Simulation summary

LAK on r2SCAN geometries run on amorphous Ga-Zn oxide (Ga:Zn = 1:5), O atom (bonded to 1 Ga and 2 Zn; 2.95 Å from the defect) at an O vacancy (charge +2; the missing O was bonded to 4 Zn; nearest metals Zn at 2.1 Å, Zn at 2.4 Å, Zn at 2.5 Å, Zn at 2.5 Å and Zn at 3.0 Å) (remark: such values missed their lab check; a learned potential made the glass) finished: oxygen-17 quadrupolar coupling C_Q = 4.62 MHz
optB88-vdW//rev-vdW-DF2 run on reaction Ni(CH2CHCH2)(Cp)* → Ni(cyclo[CCHCHCHCH])(CH2CHCH2)* + H* on Ni/Si-terminated NiSi(111) precovered with 2.6 H per nm², simulation cell of 1.16 nm² in the surface plane (remark: the same calculation in rev-vdW-DF2 missed its lab check on clean surfaces' barriers; the layer rearranges into a higher form than its reference, and a lower one may exist) finished: activation barrier relative to the adsorbed reactant = 1.01 eV, E_TS(covered) − E_TS(clean), both relative to the gas phase = 0.54 eV
BEEF-vdW on rev-vdW-DF2 geometries run on bare monoclinic ZrO2(001), ordered monolayer of the thiol C18H38S (R-SH → RS* + H*, R = octadecyl, H* on a surface anion), 2.48 molecules per nm², 2 per cell (remark: not checked against measurements; the surface may rebuild to a lower form; includes a rearrangement of the surface) finished: monolayer formation energy per molecule from the uncoated substrate and the vapor (negative values favorable) = -2.12 eV
TASK on r2SCAN geometries run on F-43m BAs with [Te_As] = 2.3×10²¹ cm⁻³ (6.25% of As sites), neutral dopants in a periodic supercell, undoped r2SCAN lattice parameters, without SOC (remark: not checked against measurements) finished: Fermi-surface band velocity as a fraction of the undoped band's, corrected for folding by the dopant superlattice = 1, fraction of spectral weight remaining in the unfolded band at the Fermi surface (FS) = 98 %, Te contribution to the band at the Fermi level = 9.4 %, percentage contribution of the replaced atom to the undoped band at the Fermi level = 3.5 %
LC-ωPBE-D3(BJ)/SMD//B3LYP-D4 run on Al–N bond cleavage in AlCl2(H2O)-NHAl(OH)2(H2O) (a cluster model of AlN) by H3PO4 in aqueous solution, 1 M etchant, 3 more waters treated explicitly, bond from the metal to the incoming group forms first (remark: this method missed its lab check; includes the metal's uptake of water; the metal may hold too few waters; forms with a further bridge, which can be much lower, were left out) finished: Gibbs energy change ΔG for forming the prereaction complex from the separated reactants at 25 °C = -28.0 kJ/mol, first transition-state free energy referenced to the reactants at infinite separation (aluminum–oxygen bond formation, 25 °C) = -8.5 kJ/mol, relative Gibbs energy ΔG of the intermediate (bond uncleaved, incoming non-water group bound to the metal, 25 °C, separated reactants as zero) = -49.0 kJ/mol, ΔG_TS2 relative to the free reactants (Al-N breaking, T = 25 °C) = 10.9 kJ/mol, relative free energy of the product complex (PC) at 25 °C, with the sum of the isolated reactants set to zero = -110.4 kJ/mol
DFT (r2SCAN) run on amorphous InGaZnO4 of low density (5.53 g/cm³), Zn atom (bonded to 4 O; 3.84 Å from the defect) at interstitial H (charge +1; as a hydroxyl; nearest metals Zn at 2.4 Å, Ga at 2.7 Å, Zn at 2.8 Å, Ga at 2.8 Å and Zn at 2.9 Å) (remark: such values missed their lab check; a learned potential made the glass; the sign means little, as η is near 1) finished: ⁶⁷Zn C_Q = -35.5 MHz, quadrupolar asymmetry parameter η_Q = 0.92
r2SCAN on HSE06 geometries run on ZrHfO4 in Pc, defect pair of an O vacancy and a Ga-for-Hf substitution (VO–GaHf), polar orthorhombic phase, Hf and Zr in alternate (001) planes, charge +2, spin 1/2, on the O site with 2 Hf and 1 Zr at a mean 2.11 Å, about C1 symmetry, nucleus: O with 1 Hf at 2.07 Å, 2 Zr at 2.07 to 2.19 Å and 1 Ga at 2.37 Å, 2.71 Å from the atom with the most spin finished: ¹⁷O C_Q = -1.75 MHz, spin-up minus spin-down electron count in the atom's Voronoi cell = 0.040 electrons
binary-encounter-Bethe (BEB) theory on Hartree-Fock orbitals with an ωB97M-V threshold run on gaseous GeH3(OH), name: hydroxygermane (remark: this method missed its lab check) finished: peak electron-impact total ionization cross section (TICS) = 6.05 Å²
PBEsol + Landauer transport run on (21-31) boundary between twin-related grains of close-packed hexagonal Hf (remark: the same calculation in r2SCAN missed its lab check; may depend on the cell's size) finished: area-specific resistance = 2.85 fΩ m², mean reflection coefficient for electrons = 60.0 %, Landauer conductance per unit cross-sectional area = 0.2106 ×10¹⁵ S/m²
RPBE on rescaled r2SCAN geometries run on Cu in Fm-3m, substitutional Co-S pair (both on Cu sites), 108-site cell, d_pair = 4.39 Å, site-to-site distance 4.37 Å, 2 host neighbors in common (remark: the same calculation in r2SCAN missed its lab check on indium's pairs in Cu and Ag) finished: pair binding energy (positive when binding is favorable) = 0.030 eV
PBEsol ΔSCF on r2SCAN+rVV10 geometries run on pristine Cu2O (111) facet, C atom (bonded to 3 H and N; one of 6 alike) of intact adsorbed HfCp(NMe2)3, at a coverage of 0.81/nm² (remark: not checked against measurements; another termination may be more stable; the surface is metastable, as it has a lower form; partly dissociated, with a bond stretched by over 18%) finished: C 1s binding energy shift vs. C bound to 3 H and N in HfCp(NMe2)3 vapor = -0.55 eV
DFT (r2SCAN) run on amorphous In-Zn-O with In:Zn = 2:1, O atom (bonded to 2 In and 2 Zn; 1.74 Å from the defect) at interstitial H (charge +1; as a hydroxyl; nearest metals Zn at 2.3 Å, In at 2.6 Å, In at 2.7 Å, In at 2.7 Å and In at 2.8 Å) (remark: not checked against measurements; a learned potential made the glass; the structure isn't a minimum in HSE06; without the cell's charged background, about 0.2 eV higher per unit of positive charge; with the core hole its sign may differ) finished: initial-state ΔBE(O 1s) vs. the O mean in the defect-free film = 0.36 eV, ΔE_B(O 1s, initial state) with respect to the same site in the defect-free cell = 0.16 eV
PBEsol on r2SCAN geometries run on Pd2Si in P-62m, neutral Pd vacancy (VPd), chemical potentials bounded by the elemental phases or spontaneous vacancy formation, competing compounds not considered (remark: not checked against measurements) finished: defect formation energy (Pd-rich) = 1.71 eV, defect formation energy (Si-rich) = 0.57 eV
r2SCAN+rVV10 run on diamond(111), with one H on each top C atom, after replacing 1.1 H per nm² by F, lateral cell area of 0.88 nm² (remark: this method missed its lab check on level shifts) finished: E_HOMO of the slab's top half (vs. vacuum level) = -4.13 eV, lowest unoccupied state in the upper half of the slab, referenced to the vacuum level = -0.51 eV
hybrid DFT (HSE06) run on cubic Y2O3 in Ia-3, Sn on Y's site, on the Y site with 6 O neighbours at a mean 2.28 Å, net spin 1 μB at charge -2 and 0 μB at charge -3 (remark: one charge is never the lowest (negative U); such energies were too low in their lab check) finished: vertical photoionization energy for electron emission from charge state -3 = 1.25 eV
PBEsol on HSE06 geometries run on sapphire (Al2O3), defect pair of a Ca-for-Al substitution and a C-for-O substitution (CaAl–CO), charge -1, spin 1, about C1 symmetry, nucleus: C with 3 Al at 1.91 to 2.08 Å and 1 Ca at 2.34 Å, part of the defect and with the most spin finished: ¹³C Fermi contact term a = 30.9 MHz, anisotropic ¹³C HFC A_aniso (A∥ = A_iso + 2A_aniso) = -33.3 MHz, spin-up minus spin-down electron count in the atom's Voronoi cell = 1.421 electrons
r2SCAN+rVV10 run on HfO2(001) (monoclinic, clean surface), N atom (bonded to 2 C and Si, and to Hf of the surface) of intact adsorbed SiMe3(NMe2), at a coverage of 0.95/nm² (remark: the surface is metastable, as it has a lower form; a bond of the surface opens) finished: d(N–C) = 1.49 Å, d(N–Si) = 1.84 Å, r(N_ads–Hf_surf) = 2.36 Å, z coordinate relative to the highest non-hydrogen atom of the slab without adsorbate = 1.8 Å
ωB97M-V//ωB97X-D3(BJ) run on formation of RhH2(NH2)(PF3)3 from RhH(PF3)3 and NH3 by gas-phase oxidative addition finished: κ_Eck at 100 °C for the highest TS along the path on the singlet PES = 1, κ_Eck at 200 °C for the highest TS along the path on the singlet PES = 1, κ_Eck at 300 °C for the highest TS along the path on the singlet PES = 1, κ_Eck at 400 °C for the highest TS along the path on the singlet PES = 1
hybrid DFT (HSE06) run on AlIn3As4 in P-43m, Au-for-Al substitution (AuAl), ordered alloy (remark: spin-orbit coupling matters here, and is left out; less sure for a partly filled d or f shell; a lower state may be missing) finished: transition level ε(0/+) measured from the VBM = 0.16 eV, transition level ε(0/+) measured down from the CBM = 0.88 eV, transition level ε(−/0) measured from the VBM = 0.47 eV, transition level ε(−/0) measured down from the CBM = 0.57 eV
r2SCAN on HSE06 geometries run on antiferrodistortive TiSrO3, Ir-for-Ti substitution (IrTi), charge 0, spin 1/2, about C1 symmetry, nucleus: O with 1 Ir at 1.96 Å, 1 Ti at 1.99 Å and 2 Sr at 2.67 Å, 1.96 Å from the atom with the most spin (remark: some of the distortion may be the host's own) finished: ¹⁷O C_Q = -5.00 MHz, spin-up minus spin-down electron count in the atom's Voronoi cell = 0.091 electrons
HISS run on oxygen interstitial close to the amorphous Al2O3/amorphous SiO2 interface, amorphous Al2O3 layer, 2.0 Å away from interface 1, bonded to 3 aluminum atom(s) when the charge is +2 and 4 when it is -2 (remark: one site in one model; includes a wider rearrangement of the stack; the defect moves or rebonds away from this site; not converged with the cell's size; an unsure charge correction; the same calculation in HSE06 missed its lab check) finished: U_eff = E(q+1) + E(q−1) − 2E(q) at q = -1 = -1.14 eV
DFT (r2SCAN) run on ZB GaAs, defect pair of a Si-for-As substitution and a N-for-As substitution (SiAs–NAs), charge -1, Cs symmetry, local vibrational mode: the 2nd highest of 6 finished: harmonic ¹⁴N → ¹⁵N isotope shift for the defect N atom = -14.3 cm-1
DFT (r2SCAN) run on amorphous In-Ga-Zn-O (In:Ga:Zn = 3:1:1), O atom (bonded to 2 In and 2 Ga; 3.60 Å from the defect) at an O vacancy with one H 2.2 Å away (charge -1; as H on metal; the missing O was bonded to 2 In and 1 Zn; the metals nearest to the vacant site are In at 1.6 Å, Zn at 1.7 Å, In at 2.4 Å, Ga at 3.3 Å and In at 3.5 Å) (remark: not checked against measurements; a learned potential made the glass; it may ionize in a larger cell; metals trap two of the electrons, and in HSE06 such forms are almost never as stable as charge +1; without the cell's charged background, about 0.2 eV higher per unit of positive charge; with the core hole its sign may differ) finished: initial-state ΔBE(O 1s) vs. the O mean in the defect-free film = 0.53 eV, ΔE_B(O 1s, initial state) with respect to the same site in the defect-free cell = -0.01 eV
DFT (r2SCAN) run on amorphous In-Zn oxide (In:Zn = 1:2), Zn atom (bonded to 4 O; 2.54 Å from the defect) at interstitial H (charge -1; as a hydroxyl; nearest metals Zn at 2.5 Å, Zn at 2.7 Å, In at 2.8 Å, Zn at 2.8 Å and In at 3.1 Å) (remark: not checked against measurements; a learned potential made the glass; it may ionize in a larger cell; metals trap two of the electrons, and in HSE06 such forms are almost never as stable as charge +1; includes a lasting rearrangement of the glass; without the cell's charged background, about 0.2 eV higher per unit of positive charge; with the core hole its sign may differ) finished: initial-state ΔBE(Zn 1s) vs. the Zn mean in the defect-free film = -0.01 eV, ΔE_B(Zn 1s, initial state) with respect to the same site in the defect-free cell = -0.03 eV